Simulation summary

When a tetragonal HfO2(100) slab (d_slab = 3.6 Å) is calculated with HSE06@PBE, the E_vac − E_CBM is 1.75 eV. In the lab, HfO2 (phase not stated) shows an electron affinity of 2.7 eV.

We ran DFT-PBE on a free-standing 2D crystal of Zr2PtSe2S4 and found that its E_vac − E_CBM is 4.94 eV.

When a MgZr2O5(001) slab [Cmcm, No. 63] (d_slab = 5.2 Å) is calculated with PW91, the E_vac − E_CBM is 2.01 eV.

When a rutile TiO2(110) slab (d_slab = 6.4 Å) is calculated with DFT-PBEsol, the E_vac − E_CBM is 4.99 eV. Measurements on TiO2 (rutile, P42/mnm) find an electron affinity of 4 eV (single crystal, vacuum-reduced n-type, derived using Au work function 4.9 eV, Au Schottky barrier height).

When a free-standing 2D crystal of 1T-HfS2 (layer number N = 1) is calculated with PBE0@PBE, the E_vac − E_CBM is 4.44 eV.

When the (11-20) surface of Mg2CdZn2S5 [R3m] (3.9 Å film) is calculated with DFT-PBEsol, the E_vac − E_CBM is 3.58 eV.

When an ordered Cd0.5Mg0.5Te(11-20) slab [P3m1, No. 156] (d_slab = 9.3 Å) is calculated with DFT-PBEsol, the E_vac − E_CBM is 3.76 eV.

We ran DFT-PBEsol on an ordered In0.4Ga0.2Al0.4P(11-20) slab [R3m, No. 160] (d_slab = 6.0 Å) and found that its E_vac − E_CBM is 4.95 eV.

When a sheet of 3R-MoSe2 [R3m] (4 layers) is calculated with r2SCAN+rVV10 (remark: doubtful), the E_vac − E_CBM is 4.04 eV.

When a free-standing 2D crystal of ordered Sb2Se1.5Te1.5 [Cm, No. 8] (layer number N = 1) is calculated with PBE+D3(BJ) (remark: doubtful), the E_vac − E_CBM is 4.25 eV.

We ran vdW-DF-C09 on an ordered SrZr0.5Ti0.5O3(100) slab [I4/m, No. 87] (d_slab = 5.7 Å) and found that its E_vac − E_CBM is 1.68 eV.

We ran HSE06@PBE on a tetragonal SiS2(110) slab [I-42d, No. 122] (d_slab = 10.0 Å) and found that its E_vac − E_CBM is 3.94 eV.

When a LaSO(110) slab [Cmce, No. 64] (d_slab = 5.4 Å) is calculated with BLYP+D3(BJ), the E_vac − E_CBM is 1.26 eV.

When a slab model of the (11-20) surface of KBiS2 (~10 Å thick, outermost K replaced by Na) is calculated with DFT (LDA), the E_vac − E_CBM is 3.98 eV.

When a neutral W vacancy in a sheet of WS2 (36-atom cell) is calculated with DFT-PBEsol, the E_vac − E_CBM is 5.39 eV.

We ran PBE+D3(BJ) on a sheet of SnSSe [P3m1] (2 layers) and found that its E_vac − E_CBM is 5.11 eV.

When a LuYO3(11-20) slab [P3m1, No. 156] (d_slab = 5.4 Å) is calculated with BLYP, the E_vac − E_CBM is 0.91 eV.

When a CuPt-ordered InAs0.5Sb0.5(11-20) slab (d_slab = 6.7 Å) is calculated with PBEsol+D3, the E_vac − E_CBM is 4.43 eV.

When a CsSc3Au2Te6(110) slab [C2/m, No. 12] (d_slab = 12.0 Å) is calculated with optB88-vdW, the E_vac − E_CBM is 4.31 eV.

When an ordered Cd0.5Hg0.5Te(11-20) slab [R3m, No. 160] (d_slab = 9.2 Å) is calculated with DFT-PBEsol, the E_vac − E_CBM is 4.14 eV.

We ran DFT-PBEsol on a (010) film of SrCaH4 (about 14 Å thick (on the ordered crystal's own axes), with Br for the outermost H) and found that its E_vac − E_CBM is 2.80 eV.

We ran DFT-HSE06 on a (100) film of Al3P2As (about 8 Å thick ({110} on the underlying cubic axes)) and found that its E_vac − E_CBM is 4.12 eV.

We ran HSE06@PBE on a Cs2SeBr6(111) slab [Fm-3m, No. 225] (d_slab = 6.2 Å) and found that its E_vac − E_CBM is 3.79 eV.

When a BAlN2(010) slab [Pmn21, No. 31] (d_slab = 20.2 Å) is calculated with DFT-r2SCAN, the E_vac − E_CBM is 4.66 eV.

We ran LDA+SOC on a rock salt SnTe(001) slab (d_slab = 12.5 Å) and found that its E_vac − E_CBM is 3.99 eV. In the lab, SnTe (cubic, Fm-3m) shows an electron affinity of 4.5 eV (298 K).

When the (11-20) surface of GaAlO3 [R3c] (4.9 Å film) is calculated with PBE+D3(BJ), the E_vac − E_CBM is 4.85 eV.

When an ordered In0.5Al0.5P0.5As0.5(11-20) slab [P3m1, No. 156] (d_slab = 10.3 Å) is calculated with rev-vdW-DF2, the E_vac − E_CBM is 4.16 eV.

When a rock salt PbSe(110) slab (d_slab = 8.6 Å) is calculated with DFT-PBEsol, the E_vac − E_CBM is 3.66 eV. As measured, PbSe (Fm-3m) has an electron affinity of 4.2 eV.

We ran DFT-PBEsol on the (110) surface of chalcopyrite MgSnAs2 [I-42d] (8.6 Å film) and found that its E_vac − E_CBM is 4.36 eV.

When the (10-10) surface of SnSiGe2 [P63mc] (3.6 Å film, hydrogen-capped) is calculated with DFT-PBE, the E_vac − E_CBM is 3.60 eV.

We ran PW91 on an ordered Ge0.5Si0.5O2(110) slab [C2221, No. 20] (d_slab = 14.9 Å) and found that its E_vac − E_CBM is 3.69 eV.

We ran RPBE on a β-Si3N4(0001) slab (d_slab = 5.8 Å) and found that its E_vac − E_CBM is 3.67 eV. As measured, Si3N4 (amorphous) has an electron affinity of 2 eV.